Calculated properties

Within HSE06 on r2SCAN+rVV10 geometries, Hf₀.₅Zr₀.₅O₂:Ge (Pca2₁, Ge on 6.25% of cation sites) (film constrained in plane to the (111) net of the polar phase, biaxially strained by 0%, own lowest-energy orientation, alloy modeled by one Hf₁₅Zr₁₅Ge₂O₆₄ SQS) (remark: not checked against measurements) is found to have a highest filled level relative to the polar Pca21 film's (aligned at the anions) of 0.00 eV and a lowest empty level relative to the polar Pca21 film's (aligned at the anions) of 0.00 eV.

titanium-doped tetragonal-phase Hf₀.₅Zr₀.₅O₂ (P42/nmc), doping level 6.25% of cation sites (film constrained in plane to the (111) net of the polar phase, biaxially strained by +1%, own lowest-energy orientation, alloy modeled by one Hf₁₅Zr₁₅Ti₂O₆₄ SQS) was studied in HSE06 on r2SCAN+rVV10 geometries (remark: not checked against measurements), where its highest filled level relative to the polar Pca21 film's (aligned at the anions) equals -0.15 eV and its lowest empty level relative to the polar Pca21 film's (aligned at the anions) equals 0.29 eV.

orthorhombic Pbcn HfO₂ (on a (011) polar-phase template at +1% epitaxial strain, each phase in its own minimum-energy orientation) was studied in HSE06 on r2SCAN+rVV10 geometries (remark: not checked against measurements), where its highest filled level relative to the polar Pca21 film's (aligned at the anions) equals -0.32 eV and its lowest empty level relative to the polar Pca21 film's (aligned at the anions) equals 0.11 eV.

antipolar o-HfO₂ (Pbca) with 3.12% Ba cation substitution compensated by 1.56% vacancies on the O sublattice (film constrained in plane to the (001) net of the polar phase, biaxially strained by +1%, own lowest-energy orientation, alloy modeled by one Hf₃₁BaO₆₃ SQS) was studied in HSE06 on r2SCAN+rVV10 geometries (remark: not checked against measurements), where its highest filled level relative to the polar Pca21 film's (aligned at the anions) equals -0.06 eV and its lowest empty level relative to the polar Pca21 film's (aligned at the anions) equals 0.23 eV.

polar Pca2₁ ZrO₂ containing Mg on 3.12% of cation sites together with compensating O-site vacancies on 1.56% of O sites (film constrained in plane to the (001) net of the polar phase, biaxially strained by +1%, own lowest-energy orientation, alloy modeled by one Zr₃₁MgO₆₃ SQS) was studied in HSE06 on r2SCAN+rVV10 geometries (remark: not checked against measurements), where its highest filled level relative to the polar Pca21 film's (aligned at the anions) equals -0.01 eV and its lowest empty level relative to the polar Pca21 film's (aligned at the anions) equals 0.03 eV.

Within HSE06 on r2SCAN+rVV10 geometries, antipolar o-ZrO₂ (Pbca) with 3.12% Sr cation substitution compensated by 1.56% vacancies on the O sublattice (film constrained in plane to the (111) net of the polar phase, biaxially strained by +1%, own lowest-energy orientation, alloy modeled by one Zr₃₁SrO₆₃ SQS) (remark: not checked against measurements) is found to have a highest filled level relative to the polar Pca21 film's (aligned at the anions) of -0.07 eV and a lowest empty level relative to the polar Pca21 film's (aligned at the anions) of 0.19 eV.

Within HSE06 on r2SCAN+rVV10 geometries, Hf₀.₅Zr₀.₅O₂ in the tetragonal P42/nmc structure with Al replacing 6.25% of the cations, charge-balanced by vacancies on 1.56% of the O sites (film constrained in plane to the (001) net of the polar phase, biaxially strained by -3%, own lowest-energy orientation, alloy modeled by one Hf₁₅Zr₁₅Al₂O₆₃ SQS) (remark: not checked against measurements; the tetragonal cell is distorted, and is tetragonal only on average) is found to have a highest filled level relative to the polar Pca21 film's (aligned at the anions) of -0.22 eV and a lowest empty level relative to the polar Pca21 film's (aligned at the anions) of 0.09 eV.

ZrO₂ in the tetragonal P42/nmc structure with Sc replacing 6.25% of the cations, charge-balanced by vacancies on 1.56% of the O sites (film constrained in plane to the (001) net of the polar phase, biaxially strained by -2%, own lowest-energy orientation, alloy modeled by one Zr₃₀Sc₂O₆₃ SQS) was studied in HSE06 on r2SCAN+rVV10 geometries (remark: not checked against measurements), where its highest filled level relative to the polar Pca21 film's (aligned at the anions) equals -0.12 eV and its lowest empty level relative to the polar Pca21 film's (aligned at the anions) equals 0.54 eV.

antipolar orthorhombic (Pbca) ZrO2 (clamped to the polar phase's (001) plane at -2% biaxial strain, in its own lowest orientation) was studied in HSE06 on r2SCAN+rVV10 geometries (remark: not checked against measurements), where its highest filled level relative to the polar Pca21 film's (aligned at the anions) equals -0.13 eV and its lowest empty level relative to the polar Pca21 film's (aligned at the anions) equals -0.19 eV.

Y-doped monoclinic Hf₀.₅Zr₀.₅O₂ (P21/c) with Y on 6.25% of cation sites and charge-compensating vacancies on 1.56% of O sites (film constrained in plane to the (111) net of the polar phase, biaxially strained by +2%, own lowest-energy orientation, alloy modeled by one Hf₁₅Zr₁₅Y₂O₆₃ SQS) was studied in HSE06 on r2SCAN+rVV10 geometries (remark: not checked against measurements), where its highest filled level relative to the polar Pca21 film's (aligned at the anions) equals -0.17 eV and its lowest empty level relative to the polar Pca21 film's (aligned at the anions) equals 0.12 eV.

tetragonal Hf₀.₅Zr₀.₅O₂ (P42/nmc) (film constrained in plane to the (111) net of the polar phase, biaxially strained by -1%, own lowest-energy orientation, alloy modeled by one Hf₁₆Zr₁₆O₆₄ SQS) was studied in HSE06 on r2SCAN+rVV10 geometries (remark: not checked against measurements), where its highest filled level relative to the polar Pca21 film's (aligned at the anions) equals -0.14 eV and its lowest empty level relative to the polar Pca21 film's (aligned at the anions) equals 0.05 eV.

Within HSE06 on r2SCAN+rVV10 geometries, Hf₀.₅Zr₀.₅O₂ in the tetragonal P42/nmc structure with Mg replacing 3.12% of the cations, charge-balanced by vacancies on 1.56% of the O sites (film constrained in plane to the (111) net of the polar phase, biaxially strained by +2%, own lowest-energy orientation, alloy modeled by one Zr₁₆Hf₁₅MgO₆₃ SQS) (remark: not checked against measurements; the tetragonal cell is distorted, and is tetragonal only on average) is found to have a highest filled level relative to the polar Pca21 film's (aligned at the anions) of -0.11 eV and a lowest empty level relative to the polar Pca21 film's (aligned at the anions) of 0.33 eV.

Within HSE06 on r2SCAN+rVV10 geometries, centrosymmetric orthorhombic (Pbcn) HfO₂ with Ti dopants on 6.25% of the metal sites (film constrained in plane to the (001) net of the polar phase, biaxially strained by -1%, own lowest-energy orientation, alloy modeled by one Hf₃₀Ti₂O₆₄ SQS) (remark: not checked against measurements) is found to have a highest filled level relative to the polar Pca21 film's (aligned at the anions) of -0.38 eV and a lowest empty level relative to the polar Pca21 film's (aligned at the anions) of 0.16 eV.

Hf₀.₅Zr₀.₅O₂ in the tetragonal P42/nmc structure with La replacing 6.25% of the cations, charge-balanced by vacancies on 1.56% of the O sites (film constrained in plane to the (111) net of the polar phase, biaxially strained by -2%, own lowest-energy orientation, alloy modeled by one Hf₁₅Zr₁₅La₂O₆₃ SQS) was studied in HSE06 on r2SCAN+rVV10 geometries (remark: not checked against measurements; the tetragonal cell is distorted, and is tetragonal only on average), where its highest filled level relative to the polar Pca21 film's (aligned at the anions) equals -0.06 eV and its lowest empty level relative to the polar Pca21 film's (aligned at the anions) equals 0.50 eV.

Within HSE06 on r2SCAN+rVV10 geometries, polar orthorhombic (Pca21) HfO2 with Si on 6.25% of the cation sites (clamped to the polar phase's (001) plane at -3% biaxial strain, in its own lowest orientation, one quasi-random Hf30Si2O64 cell) (remark: not checked against measurements) is found to have a highest filled level relative to the polar Pca21 film's (aligned at the anions) of -0.01 eV and a lowest empty level relative to the polar Pca21 film's (aligned at the anions) of 0.07 eV.

HfO₂:Ce (Pca2₁, Ce on 6.25% of cation sites) (film constrained in plane to the (111) net of the polar phase, biaxially strained by 0%, own lowest-energy orientation, alloy modeled by one Hf₃₀Ce₂O₆₄ SQS) was studied in HSE06 on r2SCAN+rVV10 geometries (remark: not checked against measurements), where its highest filled level relative to the polar Pca21 film's (aligned at the anions) equals 0.00 eV and its lowest empty level relative to the polar Pca21 film's (aligned at the anions) equals 0.00 eV.

Within HSE06 on r2SCAN+rVV10 geometries, polar orthorhombic (Pca21) ZrO2 with Ba on 3.12% of the cation sites and compensating vacancies on 1.56% of the O sites (clamped to the polar phase's (111) plane at +3% biaxial strain, in its own lowest orientation, one quasi-random Zr31BaO63 cell) (remark: not checked against measurements) is found to have a highest filled level relative to the polar Pca21 film's (aligned at the anions) of 0.00 eV and a lowest empty level relative to the polar Pca21 film's (aligned at the anions) of 0.00 eV.

antipolar o-ZrO₂ (Pbca) with 3.12% Ca cation substitution compensated by 1.56% vacancies on the O sublattice (film constrained in plane to the (111) net of the polar phase, biaxially strained by -3%, own lowest-energy orientation, alloy modeled by one Zr₃₁CaO₆₃ SQS) was studied in HSE06 on r2SCAN+rVV10 geometries (remark: not checked against measurements), where its highest filled level relative to the polar Pca21 film's (aligned at the anions) equals -0.14 eV and its lowest empty level relative to the polar Pca21 film's (aligned at the anions) equals 0.02 eV.